Computed values

With r²SCAN, we obtain for the hydrogen-hydrogen pair (H_i–H_i) in monoclinic HfO4Zr (space group Pc) (polar orthorhombic phase, Hf and Zr in alternate (001) planes, charge 0) (remark: such values missed their lab check) an O 1s binding energy shift relative to defect-free bulk in the initial-state approximation (single atom 2.0 Å from the defect centre) of 0.00 eV, an O 1s binding energy shift relative to defect-free bulk in the initial-state approximation (single atom 2.1 Å from the defect centre) of -0.01 eV, an initial-state O 1s core-level binding energy shift relative to the pristine crystal, averaged over 2 atoms at 2.3 Å from the defect center (lower value of 2 inequivalent site types at that distance) of -0.12 eV, an O 1s BE(defective) − BE(pristine), initial state only, single atom, higher-valued of 2 kinds of site at 2.3 Å from the defect centre of 0.01 eV, an initial-state O 1s BE shift vs. the perfect crystal (avg. of 2 atoms, 2.6 Å from defect center) of 0.10 eV and an O 1s binding energy shift relative to defect-free bulk in the initial-state approximation (single atom 2.7 Å from the defect centre) of 0.11 eV.
Calculations on CO on HfN(100) with mixed Hf/N termination (1.03 nm² cell) with r²SCAN+rVV10//rev-vdW-DF2 (remark: not checked against measurements) yield an E_ads per adsorbate at 1.0 nm⁻² (average, negative = bound) of -1.40 eV, an E_ads per adsorbate at 3.9 nm⁻² (average, negative = bound) of -1.27 eV, an E_ads per adsorbate at 5.8 nm⁻² (average, negative = bound) of -1.26 eV, an E_ads per adsorbate at 7.8 nm⁻² (average, negative = bound) of -1.25 eV, an E_ads per adsorbate at 9.7 nm⁻² (average, negative = bound) of -1.24 eV and an E_ads per adsorbate at 10.7 nm⁻² (average, negative = bound) of -1.16 eV.
Calculations on an N atom (bonded to 2 C and Nb; N-C 1.44 to 1.45 Å, N-Nb 2.03 Å; one of 4 alike) of gaseous pentakis(dimethylamido)niobium (Nb(NMe2)5) (isolated molecule) with r²SCAN ΔSCF on r²SCAN+rVV10 geometries (remark: its lab check passed, but lacked some of these elements) yield a N 1s binding energy (referenced to the vacuum level, calibrated to one measured line) of 402.63 eV, a shift in N 1s core ionisation energy relative to nitrogen attached to 3 H in NH3 gas of -2.89 eV, a N 1s BE shift, initial-state part (reference: N bonded to 3 H in gas-phase NH3) of -0.32 eV and a final-state contribution to the N 1s core-level shift relative to N bonded to 3 H in gas-phase NH3 of -2.57 eV.
When PtSbSr (P-6m2) is measured, a = 4.504, c = 4.507 Å (ordered AlB2 type). With RPBE, we obtain for hexagonal PtSbSr (space group P-6m2) (remark: without dispersion, so weakly bound layers or chains may lie too far apart) an a-axis lattice constant of 4.597 angstrom and a c-axis lattice parameter of 4.659 angstrom.
Calculations on the reaction O(surface) + 2 HBr(g) → 2 Br(surface) + H2O(g) on initially bare anatase TiO2(101), after replacing 3.4 O per nm² by 2 Br each (1.16 nm² cell) with rev-vdW-DF2//r²SCAN+rVV10 (remark: not checked against measurements) yield an average reaction energy from zero to this coverage of -0.76 eV and an avg. reaction energy, initial coverage 2.6 nm⁻², final coverage as stated of -0.18 eV.
Calculations on a single Cu adatom on one layer of pseudomorphic Pd on Cu(100) with transition-state theory on RPBE with r²SCAN+rVV10's prefactor (remark: not checked against measurements; the adatom is partly embedded, or the surface buckles under it; probably depends on the cell's size; the added element's arrangement is assumed; the prefactor is assumed, and may be tenfold off) yield a k_ex per path, adatom ↔ surface atom (T = 25 °C) of 2.1e-05 s⁻¹, a k_ex per path, adatom ↔ surface atom (T = 100 °C) of 0.061 s⁻¹, a k_ex per path, adatom ↔ surface atom (T = 250 °C) of 550 s⁻¹ and a k_ex per path, adatom ↔ surface atom (T = 400 °C) of 85000 s⁻¹.
Calculations on gaseous ZnEt(tBu) (name: (tert-butyl)(ethyl)zinc) with PBE0-D3(BJ)//ωB97X-D3(BJ) (remark: not checked against measurements; the ion is at best metastable) yield an electron affinity (adiabatic) of -0.27 eV and an anion VDE of 0.36 eV.
Calculations on the elementary step CHCHC(O)CCHC* + * → CCHC(O)CCHC* + H* on Mo(110) with harmonic transition-state theory on r²SCAN+rVV10//rev-vdW-DF2 (remark: the same calculation in rev-vdW-DF2 missed its lab check on barriers) yield a log10 of the forward rate constant in s⁻¹ at 200 °C of 4.8, a log10 of the forward rate constant in s⁻¹ at 300 °C of 6.3, a log10 of the forward rate constant in s⁻¹ at 400 °C of 7.4 and a log10 of the reverse reaction rate per site in s⁻¹ at unit coverages and 300 °C of 4.0.
With HISS, we obtain for vacant O site in amorphous In–Zn oxide (In:Zn = 1:1) (162-atom sample no. 3) (remark: a learned potential made the glass; not checked against measurements; the highest saddle's energy is only estimated) an activation energy for long-range migration out of the deepest trap site, charge +2 of 1.32 eV.
With DD-r²SCAN, we obtain for As on O's site in monoclinic ZrO2 (space group P21/c) (in its lowest form at each charge) (remark: not checked against measurements) a relaxation volume in charge state -1 with the Fermi level at the valence band maximum of 5.4 Å3, a relaxation volume (charge state -1, electron reservoir at the CBM) of 5.1 Å3, a ∂E^f/∂ε_biax, (001) plane, tensile ε > 0, q = -1, E_F = VBM of -395 meV/% and a slope of defect formation energy vs. tensile strain, uniaxial stress along [100], charge -1, Fermi level at the valence band edge of -49 meV/%.
With LAK on r²SCAN geometries, we obtain for an O atom (bonded to 3 In; 3.48 Å from the defect) at an O vacancy holding one H (charge +1; as H on metal; the missing O was bonded to 3 In; nearest metals In at 2.1 Å, In at 2.3 Å, In at 3.1 Å, In at 3.7 Å and In at 3.9 Å) in amorphous In2O3 (remark: such values missed their lab check; a learned potential made the glass; includes a lasting rearrangement of the glass) a C_Q (e²qQ/h) of ¹⁷O of -4.66 MHz.
Calculations on the gas-phase reaction ReO3(OiPr) → ReO3H + Me2CO with PBE0-D3(BJ) yield a modulus of the imaginary harmonic frequency of the transition structure of 435 cm^-1, a r‡(C···H), breaking of 1.638 angstrom, a r‡(Re···O), breaking of 2.135 angstrom and a Re-H distance of the forming bond at the TS of 1.770 angstrom.